Simulation summary

r²SCAN+rVV10 gives a freestanding ZrO₂ membrane with (101) faces and 8 cation layers, derived from the polar oIII polymorph (Pca2_1) (polar axis ∥ c, 3 O removed and 3 NH put in instead at each surface of a 37 Å² cell) (remark: not checked against measurements; it may have no barrier to the lower form; only metastable) a mean bond length ⟨d⟩ between NH and its 3 cation neighbours on the face with negative bound charge of 2.26 Å, an avg. Bader partial charge of NH (bound to 3 cations, negative polar surface) of -1.26 e, an average length of the bond from NH₂ to its 1 coordinating metal ion at the negative polar termination of 2.08 Å, an average Bader charge of NH₂ coordinated to 1 cation on the negatively polarized surface of -0.63 e, a mean cation–O bond length for 3-coordinate O on the negatively polarized surface of 2.11 Å and a mean QTAIM charge of O coordinated by 3 cations at the negative-polarization surface of -1.32 e.